Compound  System  Theory  Remark  ¹⁷O QCC (C_Q) [MHz]  Electric field gradient asymmetry parameter
amorphous indium gallium zinc oxide with an atomic ratio of In:Ga:Zn = 2:3:1  O atom (of a hydroxyl; neighbours In at 2.14 Å (which has 5 O), In at 2.37 Å (6 O), In at 2.43 Å (5 O); H at 0.986 Å; 0.99 Å from the defect) at interstitial H (charge +1; as a hydroxyl; nearest metals In at 2.5 Å, In at 2.6 Å, In at 2.8 Å, In at 2.9 Å and Ga at 3.1 Å)  r2SCAN meta-GGA  such values missed their lab check; a learned potential made the glass  -4.82  0.43
amorphous indium gallium zinc oxide with an atomic ratio of In:Ga:Zn = 1:4:1  O atom (bonded to 3 Ga; 3.31 Å from the defect) at an O vacancy holding one H (charge -1; as H on metal; the missing O was bonded to 1 In, 1 Ga and 1 Zn; nearest metals Ga at 1.5 Å, In at 1.8 Å, Zn at 2.3 Å, In at 3.4 Å and Ga at 3.6 Å)  r2SCAN meta-GGA  such values missed their lab check; a learned potential made the glass; metals trap two of the electrons, and in HSE06 such forms are almost never as stable as charge +1  4.41  0.40